crystal  symmetry  case  theory  remark  result
AlN(10-10), with one NH2 on each top Al and one H on each top N  -  reaction N-H* + Sn(NMe2)4 → N-Sn(NMe2)3* + HNMe2 (first ligand exchange), 0.93 nm² cell  transition-state theory on rev-vdW-DF2//r²SCAN+rVV10  r2SCAN+rVV10 missed its lab check on barriers; a higher saddle may lie on the way; a lower path may exist; crowded by its periodic images  log10 of the rate constant in s⁻¹ from the adsorbed state at 100 °C 0.3; log10 of the rate constant in s⁻¹ from the adsorbed state at 200 °C 2.9; log10 of the rate constant in s⁻¹ from the adsorbed state at 300 °C 4.7; log10 of the rate constant in s⁻¹ from the adsorbed state at 400 °C 5.9
hydroxylated wurtzite ZnO(0001), with 5.6 bridging OH per nm²  -  band of the Mo-O stretch of O bonded to Mo (one mode per cell) at the reacting site after the step O-H* + MoO2Cl2 → O-MoO2Cl* + HCl, 1.1 nm² cell  DFT (PBEsol)  the slab has an unscreened polarization field; the product may have lower forms  average length of the stretching bonds 1.694 angstrom
the gas-phase dissociative electron attachment e⁻ + S(OMe)2 → S(OMe)⁻ + OCH3  -  -  ωB97M-V//ωB97X-D3(BJ)  not checked against measurements  thermochemical threshold at 0 K 1.05 eV
InGaZnO4 (amorphous, low density, 5.53 g/cm³)  -  Ga atom (bonded to 4 O; 3.06 Å from the defect) at interstitial H (charge -1; as H on metal; nearest metals Ga at 1.6 Å, Zn at 1.7 Å, Ga at 3.1 Å, Ga at 3.1 Å and Ga at 3.1 Å)  r2SCAN meta-GGA  not checked against measurements; a learned potential made the glass; usually not the lowest form at this charge; without the cell's charged background, about 0.2 eV higher per unit of positive charge; with the core hole its sign may differ  Ga 1s BE shift (initial state only) vs. mean Ga BE of the defect-free film -0.41 eV; Ga 1s binding energy shift in the initial-state approximation, relative to the same atom without the defect -0.11 eV
gaseous [CuH]2  -  name: copper monohydride dimer  binary-encounter-Bethe (BEB) theory on Hartree-Fock orbitals with an ωB97M-V threshold  not checked against measurements; its ionization threshold is unsure; Hartree-Fock's electronic state may differ from DFT's  total ionization cross section at an incident electron energy of 70 eV 7.07 Å²; total ionization cross section at an incident electron energy of 100 eV 7.32 Å²; total ionization cross section at an incident electron energy of 200 eV 6.83 Å²; total ionization cross section at an incident electron energy of 500 eV 4.90 Å²; total ionization cross section at an incident electron energy of 1000 eV 3.29 Å²
the reaction Cu(C2H5)* → Cu(C2H4)* + H* on Cu(111)  -  -  rev-vdW-DF2  this method missed its lab check; the barrier may be too low, as DFT didn't follow the whole path  activation energy from the adsorbed reactant 0.82 eV
Ge_Pt in PtSi(011) (Si-terminated, site depth 4.0 Å)  -  lattice parameters b < a < c  rev-vdW-DF2  this method missed its lab check on pure metals  substitution energy of Ge for Pt relative to bulk Ge and bulk Pt 3.08 eV
O2* -> 2 O* on Si-terminated Mo5Si3(110)  -  -  rev-vdW-DF2  it probably has a faster way to split  r‡(O–O), breaking bond 1.68 angstrom; magnitude of the TS imaginary frequency with the slab atoms held fixed 480 cm-1; net atomic Bader charges summed over the adsorbate in the transition state -1.79 e; zero-point energy correction to the forward activation energy -0.04 eV
freestanding TiO2 thin film with (001) surfaces and 6 cation layers derived from the orthorhombic α-PbO2-type structure (Pbcn)  -  orientation given in the axes of a 4.5 × 5.5 × 4.9 Å cell, both faces clean  PBEsol on r²SCAN+rVV10 geometries  not checked against measurements; these methods wrongly put other TiO2 phases below rutile  energy above the bulk P42/mnm rutile phase 287.1 meV per cation; E_bulk(parent crystal) − E_bulk(rutile, P42/mnm) -23.0 meV per cation
zincblende GeSi  F-43m  Ge-site In, using elemental reference phases for the atomic chemical potentials  HSE06 hybrid DFT  not checked against measurements  ΔH_f (E_F = E_VBM + E_g/2) 1.16 eV; lowest-formation-energy charge state at midgap -1 e; formation energy in the 0 charge state with the Fermi level at the valence band maximum 1.52 eV; formation energy in the -1 charge state with the Fermi level at the valence band maximum 1.71 eV
2H-molybdenum diselenide  P63/mmc  Mo-site Al  HSE06 hybrid DFT  not checked against measurements  max. stable charge state q 0.00 e; lowest stable charge state q -2 e
gas-phase dissociation SnCl2(NEt2) → SnCl(NEt2) + Cl  -  -  ωB97M-V//ωB97X-D3(BJ)  not checked against measurements  bond dissociation energy at 0 K 2.27 eV
silicon (100)-(2×1) with a single hydrogen on each dimer atom, after adsorbing 1.7 HCl per square nanometre  -  removal of one surface atom as SiH2(g), 1.18 nm² surface cell  rev-vdW-DF2//r²SCAN+rVV10  not checked against measurements; a rebuilt layer, which a real surface needn't reach; an upper bound  ΔE_rem (minimum over sites found, any ligands supplied by the surface) 4.34 eV
β-gallium(III) oxide  -  Ga-site Be, lowest-energy configuration for each charge state  r2SCAN meta-GGA  not checked against measurements  relaxation volume ΔV_rel of the -1 charge state, Fermi energy at the valence band edge -6.9 Å^3; relaxation volume for q = -1, E_F at the CBM -14.1 Å^3; gradient of formation energy against tensile biaxial strain, (001) plane, charge -1, p-type limit (E_F at VBM) 98 meV/%; dE_f/dε (uniaxial stress ∥ [100], tensile ε > 0, q = -1, E_F = E_VBM) 8 meV/%
tungsten disilicide  I4/mmm  vacancy-mediated Si self-diffusion, self-diffusion, element-rich limits from the pure elements or the onset of spontaneous vacancy formation, other compounds neglected  r2SCAN meta-GGA  this method missed its lab check; may not be converged with the cell's size; diffusion in real samples may be far faster  Q with thermal equilibrium vacancies (W-rich limit) 2.23 eV; Q with thermal equilibrium vacancies (Si-rich limit) 2.70 eV
the gas-phase dissociative ionization e⁻ + SiH(vinyl) → SiH + C2H3⁺ + 2 e⁻  -  -  r²SCAN-D4//ωB97X-D3(BJ)  not checked against measurements  thermochemical threshold at 0 K 12.13 eV
SiOH(ads) → OH(ads) + Si(ads) on the Ru(10-15) surface  -  -  rev-vdW-DF2  not checked against measurements  surface reaction energy ΔE, each adsorbate in its own cell -0.03 eV
reaction Mo(N(CH3)2)* → Mo(CH3NCH2)* + H* on Si-terminated hexagonal MoSi2(10-11)  -  -  RPBE//rev-vdW-DF2  this method puts whole depositions too far uphill  surface reaction energy ΔE, each adsorbate in its own cell 0.41 eV
methylated amorphous SiO2 (a model of SiOCH), with 2.8 Si-CH3 and 1.4 OH per nm²  -  reaction C2F3O2* + H* → CF3COOH at a full inhibitor layer of CF3COOH (bound by CF3COOH + OH* → C2O2F3* + H2O; 0.7 per nm²), 1.45 nm² cell  ωB97M-V//r²SCAN+rVV10  r2SCAN+rVV10 missed its lab check on layers' densities and losses; from a constrained structure, not a true saddle; one patch of a glass that a learned potential made; the products lie above the transition state; the saddle may be that of another motion; the slab may have a lower form  kinetic barrier 3.95 eV
tetragonal (P42/nmc) ZrO2 with Ba on 6.25% of the cation sites and compensating vacancies on 3.12% of the O sites  -  clamped to the polar phase's (001) plane at -2% biaxial strain, in its own lowest orientation, one quasi-random Zr30Ba2O62 cell  DFT-LDA  not checked against measurements; the tetragonal cell is distorted, and is tetragonal only on average  pseudocubic lattice parameter, shortest axis 4.911 angstrom; pseudocubic lattice parameter b_pc, with a_pc ≤ b_pc ≤ c_pc 5.149 angstrom; longest cell edge in the pseudocubic setting 5.180 angstrom
O interstitial in a TaN(001)/amorphous HfO2/TaN(001) stack with 4.8 additional O per nm²  -  electrode side of interface 1, 3.2 Å from the interface, 8.0×10¹³ /cm²  LAK  one site in one model  Bader partial charge of O -1.30 e
polar o-phase (Pca21) HfO2 (111) film with 8 layers of metal ions and vacuum on both sides  -  polar axis [001], H2O-covered surfaces (4 H2O/45 Å² each)  r²SCAN+rVV10  not checked against measurements  ⟨M–O⟩ bond length of 3-coordinated O at the positive polar (P⁺) termination 2.10 angstrom; average Bader charge on O atoms bonded to 3 cations at the positively polarized surface -1.32 e; ⟨M–O⟩ bond length of 4-coordinated O at the positive polar (P⁺) termination 2.18 angstrom; average Bader charge on O atoms bonded to 4 cations at the positively polarized surface -1.34 e; ⟨d(M–OH)⟩ for OH bound to 1 cation on the P+ face 2.13 angstrom; average Bader charge of OH coordinated to 1 cation on the positively polarized surface -0.71 e
SiH3CH3(ads) → SiH2CH3(ads) + H(ads) on Ni-terminated δ-Ni2Si(100) (axes b < a < c)  -  -  optB88-vdW//rev-vdW-DF2  the same calculation in rev-vdW-DF2 missed its lab check; it probably has a faster way to split  activation energy from the adsorbed reactant 0.21 eV; E_TS relative to the gas-phase reactant -1.45 eV
clean TiN(100)  -  W(CO)6 adsorbed, 1.16 nm² supercell  r²SCAN+rVV10  -  adsorption-induced change in cell dipole moment, positive with the positive end outward -0.71 e Å; Φ(with adsorbate) − Φ(without adsorbate) 1.07 eV; zero-point vibrational energy correction to E_ads -0.01 eV; harmonic-limit adsorption entropy at 250 °C, 1 bar -221 J/(mol K)